Within HSE, the (11-20) surface of Ba2BiI in R-3m (12.6 Å film) is found to have a calculated band gap of 1.14 eV.